At the r2SCAN+U and HSE06 level, AuCrF6 in No. 148 shows a maximum polar LO phonon wavenumber of 588 1/cm.
At the r2SCAN and PBEsol+U level, Zn2MnSe3 in Cc shows a maximum polar LO phonon wavenumber of 249 1/cm.
According to r²SCAN, CaYAl3O7 in No. 35 (remark: has imaginary modes) has a maximum polar LO phonon wavenumber of 968 1/cm.
According to r2SCAN and r2SCAN+rVV10, CaBi2Se4 in No. 166 has a maximum polar LO phonon wavenumber of 256 1/cm.